## rhombohedral LaAlO3 (R-3c), Fe on Al's site, in its lowest form at each charge
HSE06 results
remark: rough, as the host's stress is far from linear; the spin is unsure; the supercell may bias an open shell's anisotropy; not checked against measurements
lowest principal value of the elastic dipole (positive if it expands the crystal) (charge +1, Fermi level at the valence band top): -0.8 eV
middle principal value of the elastic dipole (positive if it expands the crystal) (charge +1, Fermi level at the valence band top): -0.2 eV
highest principal value of the elastic dipole (positive if it expands the crystal) (charge +1, Fermi level at the valence band top): 0.8 eV

## cubic yttrium(III) oxide (Ia-3, cubic), zirconium–silicon complex (Zr_Y–Si_Y), ground-state configuration in each charge state
r2SCAN results
remark: not checked against measurements
lowest principal value of the elastic dipole (positive if it expands the crystal) (charge 0): -16.5 eV
middle principal value of the elastic dipole (positive if it expands the crystal) (charge 0): -11.0 eV
highest principal value of the elastic dipole (positive if it expands the crystal) (charge 0): 1.4 eV

## zinc(II) oxide (ZnO), sodium–lithium complex (Na_Zn–Li_Zn), ground-state configuration in each charge state
HSEsol results
remark: the pair may not be bound; not checked against measurements
lowest principal value of the elastic dipole (positive if it expands the crystal) (charge -2, Fermi level at the valence band top): 1.6 eV
middle principal value of the elastic dipole (positive if it expands the crystal) (charge -2, Fermi level at the valence band top): 1.9 eV
highest principal value of the elastic dipole (positive if it expands the crystal) (charge -2, Fermi level at the valence band top): 2.0 eV

## tetragonal rutile stannic oxide, vacancy–zinc complex (V_O–Zn_Sn), ground-state configuration in each charge state
DD-r2SCAN results
remark: the supercell may bias an open shell's anisotropy; not checked against measurements
lowest principal value of the elastic dipole (positive if it expands the crystal) (charge +1, Fermi level at the valence band top): -10.7 eV
middle principal value of the elastic dipole (positive if it expands the crystal) (charge +1, Fermi level at the valence band top): 2.3 eV
highest principal value of the elastic dipole (positive if it expands the crystal) (charge +1, Fermi level at the valence band top): 15.8 eV

## gallium(III) arsenide (GaAs), sulfur–arsenic complex (S_As–As_Ga), ground-state configuration in each charge state
HSE06 results
lowest principal value of the elastic dipole (positive if it expands the crystal) (charge +1, Fermi level at the valence band top): -2.8 eV
middle principal value of the elastic dipole (positive if it expands the crystal) (charge +1, Fermi level at the valence band top): -2.8 eV
highest principal value of the elastic dipole (positive if it expands the crystal) (charge +1, Fermi level at the valence band top): 12.5 eV

## ordered Hf₀.₅Zr₀.₅O₂ (Pc, monoclinic), yttrium–aluminum complex (Y_Zr–Al_Zr), chemically ordered alloy, most stable configuration at every charge state
r2SCAN results
remark: not checked against measurements
lowest principal value of the elastic dipole (positive if it expands the crystal) (charge 0): 3.5 eV
middle principal value of the elastic dipole (positive if it expands the crystal) (charge 0): 5.6 eV
highest principal value of the elastic dipole (positive if it expands the crystal) (charge 0): 14.4 eV

## 4H-SiC (P63mc), As on Si's site next to Si on C's site, in its lowest form at each charge
DD-r2SCAN results
remark: not checked against measurements
lowest principal value of the elastic dipole (positive if it expands the crystal) (charge -1, Fermi level at the valence band top): 18.0 eV
middle principal value of the elastic dipole (positive if it expands the crystal) (charge -1, Fermi level at the valence band top): 32.1 eV
highest principal value of the elastic dipole (positive if it expands the crystal) (charge -1, Fermi level at the valence band top): 40.1 eV

## beta-trisilicon tetranitride, silicon–hafnium complex (Si_N–Hf_Si), ground-state configuration in each charge state
HSE06 results
remark: the supercell may bias an open shell's anisotropy; not checked against measurements
lowest principal value of the elastic dipole (positive if it expands the crystal) (charge -2, Fermi level at the valence band top): 13.5 eV
middle principal value of the elastic dipole (positive if it expands the crystal) (charge -2, Fermi level at the valence band top): 18.9 eV
highest principal value of the elastic dipole (positive if it expands the crystal) (charge -2, Fermi level at the valence band top): 36.7 eV